- SrHfSi2O7 [Cmcm, #63]: PBEsol (remark: without LO-TO splitting) highest-frequency Γ mode without LO–TO splitting 1200 1/cm
- Ca3ZnAg2 [P4/mmm, #123]: HSE06 (remark: without LO-TO splitting) highest-frequency Γ mode without LO–TO splitting 151 1/cm
- AgCuMgSiTe4 [I-4, #82]: PET-OMat-S (machine-learned potential) (remark: without LO-TO splitting) highest-frequency Γ mode without LO–TO splitting 340 1/cm
- L12 Mn3Ge [Pm-3m], -1.2% uniaxial strain along [001]: PBEsol (remark: without LO-TO splitting) highest-frequency Γ mode without LO–TO splitting 308 1/cm
- Sr4AgAs [P2/m, #10], in the Ba4AgAs lattice: rVV10 (remark: without LO-TO splitting) highest-frequency Γ mode without LO–TO splitting 127 1/cm
- GdCuO2 [P63/mmc], -3% biaxial strain in the (0001) plane, other dimensions held: PBEsol (remark: without LO-TO splitting) highest-frequency Γ mode without LO–TO splitting 764 1/cm
- wolframite-type scandium niobate, +3% (001) biaxial strain, out-of-plane dimension fixed: r2SCAN (remark: without LO-TO splitting) highest-frequency Γ mode without LO–TO splitting 773 1/cm
- TiSi3C4 [Amm2, #38]: PET-OMAD-S (machine-learned potential) (remark: without LO-TO splitting) highest-frequency Γ mode without LO–TO splitting 802 1/cm
- Sr2Zn2In2Al3Ga [C2, #5], in the Sr2Zn2In2Cd3Ga lattice: r2SCAN (remark: without LO-TO splitting) highest-frequency Γ mode without LO–TO splitting 280 1/cm
- Sn2CGe [P6_3mc, #186], -1.2% isotropic strain within the (10-10) plane: PBEsol (remark: without LO-TO splitting) highest-frequency Γ mode without LO–TO splitting 544 1/cm
- FeNi3Al4 [P4/mmm, #123]: SOGGA (remark: without LO-TO splitting) highest-frequency Γ mode without LO–TO splitting 375 1/cm
- BaSrF4 [P4/mmm, #123]: PBEsol (remark: without LO-TO splitting) highest-frequency Γ mode without LO–TO splitting 338 1/cm
- CdZn3Te4 [P-4m2]: PBEsol (remark: without LO-TO splitting) highest-frequency Γ mode without LO–TO splitting 192 1/cm
- Ca2AlGaSb2O10 [C2]: MACE-MPA-0 (machine-learned potential) (remark: without LO-TO splitting) highest-frequency Γ mode without LO–TO splitting 813 1/cm
- PbNb2GaSb2 [P-4m2, #115]: PBEsol (remark: without LO-TO splitting) highest-frequency Γ mode without LO–TO splitting 221 1/cm
- Y2ZnGeO6 [R-3, #148]: SevenNet-0 (machine-learned potential) (remark: without LO-TO splitting) highest-frequency Γ mode without LO–TO splitting 645 1/cm
- Cr3N2 [R-3m], on the lattice of Mo3N2: PBEsol (remark: without LO-TO splitting) highest-frequency Γ mode without LO–TO splitting 485 1/cm
- In4SnO8 [C2/m, #12]: r2SCAN (remark: without LO-TO splitting) highest-frequency Γ mode without LO–TO splitting 715 1/cm
- La4Mg3Ga [R-3m, #166], [1-100] axis strained uniaxially by -1.5%: r2SCAN (remark: without LO-TO splitting) highest-frequency Γ mode without LO–TO splitting 211 1/cm
- 1T-titanium ditelluride, [1-100] axis strained uniaxially by +0.5%: rVV10 (remark: without LO-TO splitting) highest-frequency Γ mode without LO–TO splitting 250 1/cm
- Mg4ZnS2Se3 [Imm2, #44], -1.5% isotropic strain within the (001) plane: r2SCAN (remark: without LO-TO splitting) highest-frequency Γ mode without LO–TO splitting 374 1/cm
- Sc2InAlN4 [Pm, #6]: PBEsol (remark: without LO-TO splitting) highest-frequency Γ mode without LO–TO splitting 667 1/cm
- CuHg2GaTe3S [Cm, #8], +1.2% isotropic strain within the (001) plane: PET-OMAD-S+D3(BJ) (machine-learned potential) (remark: without LO-TO splitting) highest-frequency Γ mode without LO–TO splitting 303 1/cm
- LuScTe2BrCl [Pmm2, #25]: r2SCAN+D3(BJ) (remark: without LO-TO splitting) highest-frequency Γ mode without LO–TO splitting 275 1/cm
- La2Co4Bi3As [Amm2]: PBEsol (remark: without LO-TO splitting) highest-frequency Γ mode without LO–TO splitting 288 1/cm
- Cd2Mg2STe3 [Pmm2, #25]: r2SCAN (remark: without LO-TO splitting) highest-frequency Γ mode without LO–TO splitting 300 1/cm
- V2W [P-3m1, #164]: PET-MAD-S 1.6 (machine-learned potential) (remark: without LO-TO splitting) highest-frequency Γ mode without LO–TO splitting 246 1/cm
- Rh3Al5 [P-6m2, #187]: HSE06 (remark: without LO-TO splitting) highest-frequency Γ mode without LO–TO splitting 368 1/cm
- AuPd2Zn [P4/mmm, #123]: HSE06 (remark: doubtful: it relaxed to a cell whose proportions differ from the given one's by over 8%; without LO-TO splitting) highest-frequency Γ mode without LO–TO splitting 204 1/cm
- RaSnO3 [Pm-3m, #221]: LDA (remark: without LO-TO splitting) highest-frequency Γ mode without LO–TO splitting 592 1/cm
- CdZn3O4 [P-4m2, #115]: PBEsol (remark: without LO-TO splitting) highest-frequency Γ mode without LO–TO splitting 525 1/cm
- Be2CdZnTe4 [I-4, #82]: PET-OMAD-S (machine-learned potential) (remark: without LO-TO splitting) highest-frequency Γ mode without LO–TO splitting 470 1/cm